SiCl4 in I-43m by r2SCAN meta-GGA => theoretical band gap 6.34 eV